DFT results

nitrided SiO2 on the polar faces of 4H-SiC, Si atom (bonded to 2 O at 1.57 to 1.60 Å, 1 H at 1.64 Å and 1 N at 1.66 Å; 3.0 Å from the defect's centre; 1.4 Å into the amorphous SiO2 from the interface at the Si face (0001) of 4H-SiC) at an O vacancy (charge +1; spin moment 1 μB; 2.0 Å into the amorphous SiO2 from the interface at the Si face (0001) of 4H-SiC) in a stack | HSE06 ΔSCF (remark: atoms' shifts narrowly missed their lab check; one small model of the interface; the mean of any spin-split line; atoms move off their sites; the carrier is trapped on other atoms nearby; the frozen core made Si's shifts 12% too large in test molecules; includes this model's interface dipole) | ΔBE(Si 2p) vs. the interior average of defect-free 4H-SiC 2.55 eV
InGaZnO4 (space group P2/m), Mg on Zn's site next to W on In's site, Ga and Zn ordered in rows, charge +1, spin 1, on the In site with 6 O at a mean 2.19 Å, about C1 symmetry, nucleus: Mg with 5 O at 1.96 to 2.21 Å, part of the defect, 3.57 Å from the atom with the most spin | HSE06 (remark: sensitive to the k-mesh) | e²qQ/h for ²⁵Mg 3.54 MHz | quadrupole asymmetry parameter 0.69 | local spin population from Voronoi analysis 0.001 electrons
Zr substituting for Hf at the (-111) twin boundary in monoclinic HfO2, charge 0, one solute atom per 1.32 nm² | r²SCAN (remark: not checked against measurements) | min E$_{seg}$ vs. substitutional solute in bulk HfO$_{2}$ (E$_{seg}$ < 0: segregation favored) -0.11 eV
L12 Al$_{3}$Sc Σ5 (310)[001] symmetric tilt boundary with Co replacing Sc, solute coverage of 0.95 nm⁻² | r²SCAN (remark: not checked against measurements) | segregation energy at the most favourable site relative to the corresponding bulk Al$_{3}$Sc site, negative if bound -1.58 eV
wurtzite GaN, V$_{Ga}$-O$_{N}$ associate, total magnetization (μB): 1 for q = +1, 2 for q = 0 | r²SCAN (remark: the spin is unsure; may be a broken-symmetry spin state; such values missed their lab check) | structural relaxation energy of the q = +1 state from the atomic positions of the q = 0 state 0.34 eV | S (q = +1, from the q = 0 geometry) 7.9 | ħω_eff, charge state q = +1, along the +1/0 configuration coordinate 31 meV | structural relaxation energy of the q = 0 state from the atomic positions of the q = +1 state 0.35 eV | S (q = 0, from the q = +1 geometry) 8.2 | ħω_eff, charge state q = 0, along the +1/0 configuration coordinate 31 meV
a-In-Ga-O (cation ratio In:Ga = 3:1), In atom (bonded to 6 O; 3.66 Å from the defect) at interstitial H (charge -1; as H on metal; nearest metals In at 1.8 Å, In at 2.0 Å, Ga at 2.9 Å, In at 3.1 Å and In at 3.3 Å) | r²SCAN (remark: such values missed their lab check, which had only other elements; a learned potential made the glass; usually not the lowest form at this charge) | ¹¹⁵In C_Q 237 MHz | η (EFG) 0.36
the reaction Mo(CH2CHCH2)Cp(CO)2* → Mo(CH2CHCH2)Cp(CO)* + CO* on Mo(110) precovered with 9.1 CO per nm², 1.75 nm² cell | harmonic transition-state theory on r2SCAN+rVV10//rev-vdW-DF2 (remark: the same calculation in rev-vdW-DF2 missed its lab check on clean surfaces' barriers; may be too fast, as any rise to the separated fragments isn't counted) | log₁₀ of the forward rate constant k$_{f}$ (s⁻¹) at 200 °C -1.6 | log₁₀ of the forward rate constant k$_{f}$ (s⁻¹) at 300 °C 1.1 | log₁₀ of the forward rate constant k$_{f}$ (s⁻¹) at 400 °C 3.0
Al(CH$_{3}$)$_{2}$Cl + H$_{2}$O$_{2}$ → Al(CH$_{3}$)(OOH)Cl + CH$_{4}$ protolysis transition state in the gas phase, on the S = 0 spin surface | ωB97X-D3(BJ) | forming H–C bond length 1.49 Å | H–C Mayer bond order (forming bond) 0.36
amorphous Ga-Zn oxide (Ga:Zn = 5:1), O atom (bonded to 3 Ga; 2.84 Å from the defect) at an O vacancy with one H 2.0 Å away (charge -1; as H on metal; the missing O was bonded to 3 Ga; the metals nearest to the vacant site are Ga at 1.2 Å, Ga at 1.5 Å, Ga at 2.9 Å, Ga at 3.3 Å and Ga at 3.5 Å) | r²SCAN (remark: such values missed their lab check; a learned potential made the glass; metals trap two of the electrons; includes a lasting rearrangement of the glass) | ¹⁷O quadrupolar coupling constant C_Q 5.78 MHz | η (EFG) 0.49
second transition state of Si-Ge bond rupture in the wet etching of SiGe by aqueous OH⁻ (cluster model SiH$_{2}$(GeH$_{3}$)-GeH$_{3}$), 1 further explicit water, etchant at 1 mol/L, associative path; at this point: Si-Ge breaks | B3LYP-D4/C-PCM | Si–Ge(leaving group) distance 2.824 Å | absolute value of the imaginary frequency 60 cm^-1
aqueous conversion of [ReO3(H2PO4)(H2O)2] (distorted octahedral, singlet, ligand bound by 1 phosphoryl O, protonated at phosphoryl O ×2) to [ReO3(H2PO4)(H2O)] (trigonal bipyramidal, singlet, ligand bound by 1 phosphoryl O, protonated at phosphoryl O ×2), balanced by liquid water; ligand, in any protonation state: phosphate | PBE0-D3(BJ)/SMD//B3LYP-D4 with no outer waters (remark: not checked against measurements) | standard Gibbs energy change (ΔG°, 25 °C) 6.0 kJ mol⁻¹
a-Ga-Zn-O (cation ratio Ga:Zn = 1:2), O atom (bonded to 2 Ga and 2 Zn at 1.91 to 2.24 Å), sample 7, generated by quenching, no defect introduced | LAK on r2SCAN geometries (remark: such values missed their lab check; a learned potential made the glass; the sign means little, as η is near 1) | ¹⁷O quadrupolar coupling constant C_Q -3.59 MHz
amorphous mixed oxide of indium, gallium and zinc in the atomic proportions 5:1:6, Zn atom (bonded to 4 O; 2.88 Å from the defect) at interstitial H (charge -1; as H on metal; nearest metals In at 1.9 Å, In at 2.1 Å, Zn at 2.7 Å, Zn at 2.9 Å and In at 3.1 Å) | r²SCAN (remark: not checked against measurements; a learned potential made the glass; usually not the lowest form at this charge; without the cell's charged background, about 0.2 eV higher per unit of positive charge; with the core hole its sign may differ) | Zn 1s binding energy shift without final-state effects, relative to the Zn average in the defect-free film 0.07 eV | ΔE$_{B}$(Zn 1s, initial state) with respect to the same site in the defect-free cell -0.36 eV
Si$_{3}$H$_{8}$* → SiH$_{3}$SiH$_{2}$SiH$_{2}$* + H* on the Si-terminated NiSi$_{2}$(111) surface with 5.2 CH$_{2}$CHCH$_{2}$/nm² preadsorbed, lateral cell area: 1.15 nm² | r2SCAN+rVV10//rev-vdW-DF2 (remark: the same calculation in rev-vdW-DF2 missed its lab check on clean surfaces' barriers; the surface itself rearranges; the layer has a lower arrangement that the search missed; the search may have missed a lower arrangement of the layer; the barrier may be too low, as DFT didn't follow the whole path) | activation energy (E$_{a}$) relative to the adsorbed reactant state 1.93 eV | E$_{a}$ of the reverse step, with the products adsorbed apart as the reference 2.35 eV
single Nb atom on freestanding 1H-WSe$_{2}$ monolayer with two adjacent Se vacancies in the top Se layer, at the saddle point for penetration through the sheet | r2SCAN+rVV10 (remark: the spin state depends on the k-mesh; the top is a crossing of two electronic states) | Hirshfeld magnetic moment of Nb 0.76 μB | total magnetization 1 μB
diamond(100)-(2×1), with one H on each dimer atom, after replacing 7.9 H per nm² by F, removal of one surface atom as CF4(g), A = 1.01 nm² per surface cell | rev-vdW-DF2//r2SCAN+rVV10 (remark: not checked against measurements; an upper bound) | minimum removal energy over the sites sampled, any ligands coming from the surface 8.44 eV